Calculated properties

α-quartz SiO2 [P3221], P_O defect, charge 0, spin 1/2, about C1 symmetry, nucleus: O with 2 Si at 1.61 Å, 2.97 Å from the atom with the most spin by DD-PBE0 on HSE06 geometries => isotropic ¹⁷O hyperfine constant A_iso -10.5 MHz, A_dip(¹⁷O) (A∥ = A_iso + 2A_dip) -2.05 MHz, ¹⁷O quadrupolar coupling constant CQ -5.68 MHz, Voronoi spin population of the atom 0.018 electrons
monoclinic HfO2, Mn_Hf defect, charge 0, spin 3/2, about C1 symmetry, nucleus: O with 1 Mn at 2.05 Å and 3 Hf at 2.16 to 2.27 Å, 2.05 Å from the atom with the most spin by PBEsol on HSE06 geometries => isotropic ¹⁷O hyperfine constant A_iso -0.56 MHz, A_dip(¹⁷O) (A∥ = A_iso + 2A_dip) 1.64 MHz, ¹⁷O quadrupolar coupling constant CQ -2.60 MHz, Voronoi spin population of the atom 0.003 electrons